At the r2SCAN+rVV10 level, KNa2BiO4 [P2/c] shows a formation enthalpy of -1.52 eV/atom. At the DFT-r2SCAN level, YCo3Ag3 [P21/m] shows a formation enthalpy of -0.08 eV/atom. According to r2SCAN+U, AlMo2(BO3)3 [P-3] has a formation enthalpy of -2.60 eV/atom. According to r2SCAN+U, Ni2PtO4 [Imma] has a formation enthalpy of -0.97 eV/atom. At the r2SCAN+U level, Sr2YCoO5 [P21] shows a formation enthalpy of -2.79 eV/atom. At the r2SCAN+U level, CuInTc2O6 [R3] shows a formation enthalpy of -1.51 eV/atom. According to DFT-HSE06, Lu2Cr7N9 [R-3] has a formation enthalpy of -0.97 eV/atom. According to r2SCAN+U+rVV10, MnFe2O4 [R-3m] has a formation enthalpy of -1.69 eV/atom. In the lab, MnFe2O4 (cubic, Fd-3m) shows a formation enthalpy of -1228.8 kJ/mol (298 K). At the DFT-r2SCAN level, TiMo4Mn3 [R-3m] shows a formation enthalpy of 0.10 eV/atom. According to r2SCAN+rVV10, Mg2ZrSe4 [Cmmm] has a formation enthalpy of -1.49 eV/atom. At the r2SCAN+rVV10 level, RbBi3S5 [Pnma] shows a formation enthalpy of -0.68 eV/atom. At the r2SCAN+rVV10 level, ZnAu3GaSe4 [P2/m] shows a formation enthalpy of -0.36 eV/atom.